Formula, System, Method, Remark, Electronic energy of the fifth transition state relative to the separated reactants (Si-N breaks) [kJ/mol]
aqueous Si–N hydrolysis of the SiF₃-NHSiH₃ cluster model of SiN_x with water as the attacking species, "2 further explicit waters, in pure water, associative path", ωB97M-V/SMD//B3LYP-D4, "this method missed its lab check; no saddle was found, so a constrained structure stands in for it", -51.2